Calculated properties

formula, symmetry, functional, K0 [GPa]
orthorhombic Ba2Ce2O5, "Pbam, no. 55", r²SCAN, 77
hexagonal KZnSb, "P6_3/mmc, no. 194", r2SCAN+rVV10, 30
tetragonal La5In3, "I4/mcm, no. 140", r2SCAN+rVV10, 42
hexagonal Zr10In3Bi3, "P-62m, no. 189", r²SCAN, 104
tetragonal Hf2NiAl8, "P4/mmm, no. 123", r²SCAN, 117
rhombohedral K4MgBr6, "R-3c, no. 167", r2SCAN+rVV10, 19
Mn6AlGe, Cmmm, r²SCAN, 119
Sc6Ru5, Immm, r²SCAN, 122
Cr4SiS8, F-43m, r²SCAN, 69
orthorhombic ZrNbW, "Imma, no. 74", r²SCAN, 181
hexagonal La3BeAlS7, "P6_3, no. 173", r²SCAN, 58
Bi8Se9, R-3m, r2SCAN+D4, 32
monoclinic YC, "C2/m, no. 12", r²SCAN, 68
trigonal CaCdSeS, "P3m1, no. 156", r2SCAN+rVV10, 42
tetragonal LaMg2Ag4, "I4/mmm, no. 139", r²SCAN, 70
orthorhombic Hf3AlC, "Cmcm, no. 63", r²SCAN, 151
ScHf5N3, C2/m, r²SCAN, 190
cubic BiPtSe, "P2_13, no. 198", r²SCAN, 101
Co5Al6, Immm, GGA-PBEsol, 171
cubic Ni6ZnGa8, "Pm-3m, no. 221", r²SCAN, 153
cubic Ga4Bi3As, "P-43m, no. 215", r2SCAN+rVV10, 50
tetragonal Ga2TeS2, "I4_1md, no. 109", r²SCAN, 30
LaRh2Sn4, Pnma, r²SCAN, 100
gugiaite (Ca2BeSi2O7), -, r2SCAN+rVV10, 121
tetragonal V5Si4, "P4_12_12, no. 92", GGA-PBEsol, 191
tetragonal TiNbAl6, "P4/mmm, no. 123", r²SCAN, 126
tetragonal YbSn, "P4/mmm, no. 123", r2SCAN+rVV10, 54
tetragonal Sc4Mg3Cu, "P4/mmm, no. 123", r²SCAN, 56
cubic VPt3, "Pm-3m, no. 221", r²SCAN, 251
tetragonal HfZrSb, "I4/mmm, no. 139", r²SCAN, 119
orthorhombic ZrGe2O6, "Pbcn, no. 60", r²SCAN, 231
NbNi6Te2, I4mm, r²SCAN, 131